Computed values

Formula, Space group, System, experiment, Theory, Remark, Result
BiSbSe3, -, sheet, -, PBE+D3(BJ), -, directional harmonic mean hole mass ⟨1/mh*⟩⁻¹ 1.428 m_e
In3Ga3PAs5, R3, "neutral As-on-Ga antisite, 24-atom cell, from the pure elements", -, PBE+D4, doubtful: it includes the strain energy of another functional's geometry, E_form 1.82 eV
WMo3N4, P-6m2, "neutral Mo_W defect, 32 atoms/cell", -, rev-vdW-DF2, -, density of states N(E) averaged over approximately EF ± 0.4 eV 0.432 states/eV per atom
HfTiBr8, P2, -, -, PET-MAD-S 1.6+D3(BJ) (machine-learned potential), -, bulk elastic modulus 13 GPa
zinc-blende GeC, F-43m, "B substituting for C, 1 in 16", -, PBE, doubtful, M_tot per cell 0.314 μB; largest local magnetic moment (spin contribution) 0.013 μB
WMoTe4, P-6m2, "Fe_Mo defect, 1-in-4 replacement", -, r²SCAN+rVV10, -, M_tot per cell 2.001 μB; largest local magnetic moment (spin contribution) 2.717 μB
corundum-type In2O3, R-3c, "(0001) face, 4.9 Å thick film", -, r²SCAN, -, mean nearest-neighbour (NN) spacing 2.031 Å; slab thickness between the outermost nuclei 3.179 Å; shortest interatomic distance 1.998 Å
InGaPAs, Cm, -, -, HSEsol, -, theoretical Eg 0.62 eV
ceria (CeO2), Fm-3m, "(111) surface, 9.3 Å film", -, PBEsol, -, mean nearest-neighbour (NN) spacing 2.313 Å; slab thickness between the outermost nuclei 7.701 Å; shortest interatomic distance 2.304 Å
Hf2TiCN2, I4/mmm, "(0 0 1) face, 13.7 Å thick film", -, PBE, -, work function φ 2.40 eV
TiIrO4, Cmmm, -, -, SevenNet-0 (machine-learned potential), without LO-TO splitting, highest Γ-point phonon frequency 712 1/cm
rock salt HfC, Fm-3m, "(0 0 1) face, 9.2 Å thick film", "HfC (phase not stated): mean surface energy = 2.13 J/m² (1723 K, multiphase equilibrium)", WC, doubtful: it includes the strain energy of another functional's geometry, surface formation energy 2.05 J/m^2
WMoSe2Te2, P3m1, "neutral Mo_Te defect (next to 3 W), 24 atoms/cell", -, vdW-DF2, -, theoretical gap between the highest occupied and lowest unoccupied levels 0.000 eV
Rb2LiFeF6, P-3m1, "(11-20) face, 9.1 Å thick film", -, PBE, -, mean nearest-neighbour (NN) spacing 2.099 Å; slab thickness between the outermost nuclei 8.677 Å; shortest interatomic distance 1.842 Å
AuFeSe2, R3m, -, -, SevenNet-0 (machine-learned potential), -, heat of formation -0.07 eV atom⁻¹
TiSi, Fm-3m, "(110) surface, 7.1 Å film", -, PBEsol, -, surface formation energy 2.18 J/m^2